Simulation summary

Q: What does PET-OMAD-S (machine-learned potential) give for alpha-CsCl (Pm-3m)?
A: The longitudinal sound velocity v_l (polycrystalline) is 2.774 km s⁻¹, the polycrystalline transverse sound velocity is 1.589 km s⁻¹ and the Θ_D (elastic) is 163.0 K.
Measurements on it find a longitudinal speed of sound of 2.809 km/s (CsCl type, 298 K, Hill average from single-crystal constants, ultrasonic pulse), a transverse speed of sound of 1.594 km/s (CsCl type, 286 K, Hill average from single-crystal constants, ultrasonic pulse) and a Debye temperature of 174 K (CsCl structure, calorimetric, near 0 K, low-temperature specific heat).

Task: estimate the GFN1-xTB (tight binding) result for Si7C (P-43m).
Answer: longitudinal sound velocity v_l (polycrystalline) 8.736 km s⁻¹, polycrystalline transverse sound velocity 4.753 km s⁻¹ and Θ_D (elastic) 592.6 K

Task: estimate the PET-OMat-S+D3(BJ) (machine-learned potential) result for zinc-blende AlAs (F-43m).
Answer: longitudinal sound velocity v_l (polycrystalline) 5.822 km s⁻¹, polycrystalline transverse sound velocity 3.265 km s⁻¹ and Θ_D (elastic) 381.6 K
Experiment gives it a longitudinal speed of sound of 5.7 km/s (approximate, derived from GaAs/AlAs superlattice line frequencies with elastic model, along growth axis, Raman folded acoustic phonons) and a Debye temperature of 416 K (single crystal).

Task: estimate the DFT (r2SCAN) result for ZnCd3S3Se (Amm2).
Answer: longitudinal sound velocity v_l (polycrystalline) 4.237 km s⁻¹, polycrystalline transverse sound velocity 1.997 km s⁻¹ and Θ_D (elastic) 229.8 K